{"compound": "Zn2ZrTiN4", "space_group": "#10", "method": "r²SCAN", "maximum zone-centre vibrational frequency of the computational cell [cm^-1]": 679.6}
{"compound": "AgSn2", "space_group": "#194", "method": "r²SCAN", "atomic volume [Å³/atom]": 23.9}
{"compound": "ZrCo2P2", "space_group": "P-3m1", "system": "at 1.5 GPa", "method": "GGA-PBEsol", "lowest optical phonon frequency at Γ (imaginary shown as negative) [cm^-1]": 176.2}
{"compound": "Heusler MnRh2Al", "method": "GGA-PBEsol", "formation energy per atom [eV atom⁻¹]": -0.64}
{"compound": "In2SbTe", "space_group": "#123", "method": "HISS", "calculated VBM–CBM gap [eV]": 0.00}
{"compound": "niobium disulfide", "space_group": "#194", "method": "HSE06+D3(BJ)", "lowest optical phonon frequency at Γ (imaginary shown as negative) [cm^-1]": 33.93}
{"compound": "BaGa2Sb", "space_group": "P4mm", "method": "HSE", "calculated VBM–CBM gap [eV]": 0.00}
{"compound": "BaAg2SiS2Te2", "space_group": "#5", "method": "GGA-PBEsol", "calculated VBM–CBM gap [eV]": 0.52}